DFT results

At the RPBE//rev-vdW-DF2 level, CH₃C(N)NC(CH)O on Cu(111) (remark: the same calculation in rev-vdW-DF2 missed its lab check) shows a formation energy referenced to gas-phase CH₄, H₂O, NH₃ and H₂ of 9.17 eV. According to vdW-DF2, GeH4 adsorbed on bare W(110) (coverage 0.88 per nm², reacted: split into GeH (on W) and 3 × H (on W), 3 Ge-H bonds opened) (remark: the same calculation in r2SCAN+rVV10 missed its lab check) has an adsorption energy of the reacted state relative to the gas-phase molecule (negative if exothermic) of -3.14 eV. At the ωB97M-V//ωB97X-D3(BJ) level, the gas-phase reaction Si(CH3)3(NHSi(CH3)3) + HOSiH2OSiH2OH → Si(CH3)3(OSiH2OSiH2OH) + Si(CH3)3(NH2) (second reactant: a molecular model of a pair of neighbouring silanols; surface modeled: silica) shows a κ_Eckart (highest TS, 100 °C) of 1, a κ_Eckart (highest TS, 200 °C) of 1, a κ_Eckart (highest TS, 300 °C) of 1 and a κ_Eckart (highest TS, 400 °C) of 1. At the r2SCAN+rVV10 level, the reaction SiHCl3(g) → SiCl3* + H* (dissociative adsorption; SiCl3 goes to the C atom and H to the Si atom) at an atom of a step's edge and a top atom bonded to it (bare Si and bare C) on 4H-SiC(000-1) with bilayer-height steps and H termination away from the reaction site (2.62 nm² cell) shows a length of the newly formed Si-C bond in the product of 1.84 angstrom and a length of the newly formed H-Si bond in the product of 1.49 angstrom. According to r²SCAN, wurtzite Al0.75Sc0.25N with O on 6.25% of the anion sites and compensating vacancies on 2.08% of the cation sites ((0001) film at -3% biaxial strain, one quasi-random Al35Sc12N45O3 cell) (remark: the same calculation in r2SCAN+rVV10 missed its lab check) has an electromechanical coupling factor kt² of 5.1 %. At the transition-state theory on rev-vdW-DF2//r2SCAN+rVV10 (no better than guessing on published processes) level, the initial uptake of tricarbonyl(trimethylenemethane)ruthenium after the inhibitor benzotriazole (100 Pa; a layer with a one-molecule gap in each cell wherever it stays) on clean TiN(100) vs. amorphous Si₃N₄ (4.3 NH₂/nm², 4.3 NH/nm²) (precursor at 10 Pa) (remark: this method missed its lab check on sticking probabilities; first steps on ideal surfaces, not a film's selectivity; one patch of a glass that a learned potential made; the limits are for a further step that takes 1 s or no time; the slab has a lower form; this approach missed its lab check on selectivity; uptake on Si3N4 is rough; uptake on TiN(100) is rough) shows a lower limit of log10(uptake rate on TiN(100) / uptake rate on Si₃N₄) at 150 °C of -27.4, a lower limit of log10(uptake rate on TiN(100) / uptake rate on Si₃N₄) at 250 °C of -22.8, a lower limit of log10(uptake rate on TiN(100) / uptake rate on Si₃N₄) at 350 °C of -21.0, an upper end of the estimated range of log10 of the TiN(100)-to-Si₃N₄ uptake rate ratio at 150 °C of -21.7, an upper end of the estimated range of log10 of the TiN(100)-to-Si₃N₄ uptake rate ratio at 250 °C of -18.2 and an upper end of the estimated range of log10 of the TiN(100)-to-Si₃N₄ uptake rate ratio at 350 °C of -15.4. According to r2SCAN+rVV10, the reaction O-H* + WF6 → O-WF5* + HF (first ligand exchange) on hydroxyl-covered α-Al₂O₃(0001) surface bearing 15.3 bridging OH groups nm⁻² (1.37 nm² cell) (remark: this method missed its lab check on barriers) has a transition-state energy relative to an intermediate of 0.50 eV, a saddle-point energy relative to the separated reactants of -0.71 eV, a reverse barrier relative to an intermediate state of 0.72 eV and an overall energy barrier including desorption (largest rise from any state to a later one) of 0.93 eV. According to ωB97M-V/C-PCM//B3LYP-D4, H₂O₂-mediated Si–O bond scission in the SiO₂ model cluster Si(OSiH₃)F₂-OSiH₃ in water without cleavage of the etchant's O–O bond (3 further explicit waters, etchant at 1 mol/L, associative path) (remark: this method missed its lab check) has a Gibbs energy change ΔG for forming the prereaction complex from the separated reactants at 25 °C of 30.3 kJ/mol, a relative Gibbs energy of the intermediate adduct (25 °C, separated reactants taken as zero) of 65.6 kJ/mol, a free energy of the second transition state (Si–O bond breaking and hydrogen transfer) with respect to the isolated reactants at 25 °C of 75.5 kJ/mol and a ΔG of the product complex vs. separated reactants (25 °C) of 62.5 kJ/mol. At the B2GP-PLYP-D3(BJ)//ωB97X-D3(BJ) level, the gas-phase dissociative electron attachment e⁻ + Co(CO)2 → Co(CO)⁻ + CO (remark: not checked against measurements; the double hybrid and the other functionals disagree; spin-contaminated) shows a reaction threshold energy from thermochemistry at 0 K of 2.02 eV. At the r2SCAN+rVV10 level, a freestanding rutile-type SnO₂ (P42/mnm) nanosheet with (101) faces and a thickness of 6 cation layers (at +2% biaxial strain, bare) (remark: not checked against measurements) shows an average bond distance in metal layer 1 counting inward from the surface (mean of top and bottom) of 2.051 angstrom, an average bond distance in metal layer 2 counting inward from the surface (mean of top and bottom) of 2.076 angstrom and an average bond distance in metal layer 3 counting inward from the surface (mean of top and bottom) of 2.076 angstrom. According to PBEsol (partly with r2SCAN force constants) + T-matrix and Boltzmann transport, a Fe-for-Si substitution (Fe_Si) in beta-silicon nitride (charge -2, 4 unpaired electrons, no free-carrier scattering, 1e20 defects/cm³, averaged over directions) (remark: the same calculation in r2SCAN missed its lab check on dopants that give free carriers; the defect's scattering is probably a little low; leaves out scattering by the defect's spin or reorientation; may not be converged in the phonon mesh; this method makes the pure crystal's conductivity far too high; sensitive to a small gap between the defect's levels) has a κL (300 K, boundary MFP 20 nm) of 15.1 W/(m K), a κL (300 K, boundary MFP 100 nm) of 25.3 W/(m K) and a κL (300 K, boundary MFP 1000 nm) of 38.4 W/(m K). According to scalar-relativistic r2SCAN, a neutral Ag atom interacting with a neutral La atom in vacuum (lowest electronic state found, the interaction energy over the bare nuclei's repulsion) (remark: not checked against measurements; r2SCAN's free La atom has a configuration that isn't the lowest in CCSD(T)) has a screening function φ(1.1 Å) of 0.00483, a screening function φ(1.2 Å) of 0.00333, a screening function φ(1.3 Å) of 0.00231, a screening function φ(1.4 Å) of 0.00161, a screening function φ(1.5 Å) of 0.00112 and a screening function φ(1.6 Å) of 0.000767. At the B2GP-PLYP-D3(BJ)//ωB97X-D3(BJ) level, the gas-phase ion-pair formation e⁻ + Hf(NMe2)2(OH) → Hf(NMe2)2⁺ + OH⁻ + e⁻ (remark: not checked against measurements) shows a reaction threshold energy from thermochemistry at 0 K of 9.42 eV. At the PBEsol ΔSCF on r2SCAN+rVV10 geometries level, a C atom (in CHO2; bonded to H and 2 O) of reacted HCOOH (split into CHO2 (on In and Zn) and H (on O)) on bare a-InGaZnO₄ surface (coverage 0.86 per nm²) (remark: its lab check passed, but had no case like this; one small patch, and a learned potential made the glass; other products may be lower; less sure, as electrons probably drifted into a level that the hole pulls down) shows a C 1s BE (vs. E_vac of the adsorbate-free surface, one-point calibration to experiment) of 294.44 eV. At the transition-state theory on optB88-vdW//r2SCAN+rVV10 level, the reaction Ru(EtCp)2 → C14H17Ru* + H* (by C-H scission; Ru(EtCp)2 = bis(ethylcyclopentadienyl)ruthenium) at a full inhibitor layer of benzenethiol (bound by PhSH → C6H5* + S* + ½ H2; 1.9 per nm²), less one molecule per cell, on bare Ru(0001) surface (1.57 nm² cell, gas at 10 Pa) (remark: not checked against measurements; an unconfirmed saddle; the inhibitors move aside, over an unknown barrier; with estimated vibrations) shows an Arrhenius Ea of the reaction from the adsorbed state at 250 °C of 1.14 eV, a decadic logarithm of the rate coefficient in s⁻¹ for reaction out of the adsorbed state at 250 °C of 2.1 and a log10 of the reaction probability per surface collision at 250 °C of -0.1. According to r2SCAN with half a core hole, an O atom (neighbours Ga at 1.81 Å (which has 3 O), Ga at 1.90 Å (4 O), Zn at 2.09 Å (4 O); 2.7 Å from the defect) at an O vacancy (charge +2; the missing O was bonded to 2 Ga and 1 Zn; nearest metals Ga at 2.3 Å, Zn at 2.7 Å, Ga at 3.2 Å, Ga at 3.4 Å and Zn at 3.5 Å) in amorphous In-Ga-Zn oxide (In:Ga:Zn = 1:3:2) (1 eV broadening, energy scale calibrated to ZnO's measured peak) (remark: not checked against measurements; a learned potential made the glass) has an absolute height of the 1st of 2 peaks in the oxygen K-edge absorption spectrum of 1.21 Mb and an O K-edge XAS peak cross-section (peak 2 of 2) of 0.44 Mb.